compound; space group; theory; formation energy per atom [eV/atom]; experiment
SrLa2Ga4; Immm; DFT (r2SCAN); -0.64; -
BaRhZn3; C2/m; DFT (r2SCAN); -0.34; -
C20H19NO4S; P1; r2SCAN+rVV10; -0.19; -
Rb3Ge2Br5Cl2; No. 139; r2SCAN+rVV10; -1.39; -
Nb4InC2Sb; P-6m2; DFT (r2SCAN); -0.49; -
Na3EuP2O8; No. 12; DFT (r2SCAN); -2.64; -
Rh2Sc3Y4; No. 12; DFT (r2SCAN); -0.43; -
InP; No. 136; r2SCAN+rVV10; -0.27; InP (sphalerite, F-43m): formation enthalpy -22 kcal/mol (298 K)
Ta3Sc2C4; No. 12; DFT (r2SCAN); -0.80; -
TlNaS3; No. 8; r2SCAN+rVV10; -0.51; -
AmRbFr2Cl6; No. 225; r2SCAN+rVV10; -2.34; -
PtPd3CaB; No. 191; DFT (r2SCAN); -0.57; -
ZrBe5; P6/mmm; DFT (r2SCAN); -0.26; -
Ca2Ir2Al; C2/c; DFT (r2SCAN); -0.68; -
Mo2Ba2F11; No. 145; r2SCAN+U; -3.28; -
BaCu3V2O10H2; No. 12; DFT (r2SCAN); -1.86; -
CuSc2Ge; No. 11; DFT (r2SCAN); -0.62; -
ZnRh4Ti3; No. 123; DFT (r2SCAN); -0.80; -
Pt2Cu5Au2; C2/m; DFT (r2SCAN); -0.05; -
Co2NiAgF8; No. 65; r2SCAN+U; -2.07; -
In6Au2Pt; No. 71; DFT (r2SCAN); -0.42; -
Rh2NbTa; No. 123; DFT (r2SCAN); -0.48; -
Rb4HI3; No. 13; r2SCAN+rVV10; -1.31; -
As2O2Cl6; No. 14; r2SCAN+rVV10; -0.84; -